Computed values

Nb3Mn2Fe (space group #123) / DFT-r2SCAN / permittivity at 633 nm (ε1): 6.5 / permittivity at 633 nm (ε2): 40
Ca4Al3Sn (space group Pmm2) / DFT-r2SCAN / permittivity at 633 nm (ε1): -3.4 / permittivity at 633 nm (ε2): 17
Co2N (space group #65) / DFT-r2SCAN / permittivity at 633 nm (ε1): -1.4 / permittivity at 633 nm (ε2): 30
Hf4CoP (space group P4/mcc) / DFT-r2SCAN / permittivity at 633 nm (ε1): -0.36 / permittivity at 633 nm (ε2): 17
LaNiPtAl5 (space group #44) / DFT-r2SCAN / permittivity at 633 nm (ε1): 3.6 / permittivity at 633 nm (ε2): 22
ZrNbNi2Ge4 (space group #99) / DFT-r2SCAN / permittivity at 633 nm (ε1): 2.9 / permittivity at 633 nm (ε2): 25
SrLaPt2 (space group #123) / DFT-r2SCAN / permittivity at 633 nm (ε1): 4.1 / permittivity at 633 nm (ε2): 18
Ca2Mg3In2 (space group #12) / DFT-r2SCAN / permittivity at 633 nm (ε1): -11 / permittivity at 633 nm (ε2): 18
Sr2Pt4ZnGa3 (space group P-4m2) / DFT-r2SCAN / permittivity at 633 nm (ε1): -9.0 / permittivity at 633 nm (ε2): 13
MgNiSb (space group Pnma) / DFT-r2SCAN / permittivity at 633 nm (ε1): 7.8 / permittivity at 633 nm (ε2): 9.9
Sr2GaSnAs (space group #11) / r2SCAN+rVV10 / permittivity at 633 nm (ε1): 7.2 / permittivity at 633 nm (ε2): 9.9
HfRh2Cu (space group Fm-3m) / DFT-r2SCAN / permittivity at 633 nm (ε1): -4.3 / permittivity at 633 nm (ε2): 17
ScNi3 (space group #221) / DFT-r2SCAN / permittivity at 633 nm (ε1): 0.98 / permittivity at 633 nm (ε2): 38
LiRhZnSn (space group #216) / DFT-r2SCAN / permittivity at 633 nm (ε1): -0.55 / permittivity at 633 nm (ε2): 6.7
Pt2VAl (space group #123) / DFT-r2SCAN / permittivity at 633 nm (ε1): 8.1 / permittivity at 633 nm (ε2): 25
Ba2Pt3CuSi4 (space group #115) / DFT-r2SCAN / permittivity at 633 nm (ε1): -8.2 / permittivity at 633 nm (ε2): 13
SrMg5Ir2 (space group Immm) / DFT-r2SCAN / permittivity at 633 nm (ε1): -6.4 / permittivity at 633 nm (ε2): 16
Nb2AuC (space group #166) / DFT-r2SCAN / permittivity at 633 nm (ε1): 0.28 / permittivity at 633 nm (ε2): 17
Y4NiAl (space group #216) / DFT-r2SCAN / permittivity at 633 nm (ε1): 1.9 / permittivity at 633 nm (ε2): 20
ZrNi4Sn (space group F-43m) / DFT-r2SCAN / permittivity at 633 nm (ε1): 3.0 / permittivity at 633 nm (ε2): 27
Ba2IrSnN (space group #123) / r2SCAN+rVV10 / permittivity at 633 nm (ε1): -4.9 / permittivity at 633 nm (ε2): 5.0
Ca2Pd2Au5In (space group P4/mbm) / DFT-r2SCAN / permittivity at 633 nm (ε1): -10 / permittivity at 633 nm (ε2): 11
Ba2Zn4GeSi3 (space group P-4m2) / DFT-r2SCAN / permittivity at 633 nm (ε1): 12 / permittivity at 633 nm (ε2): 17
MgZnAl3 (space group P21/m) / DFT-r2SCAN / permittivity at 633 nm (ε1): -41 / permittivity at 633 nm (ε2): 31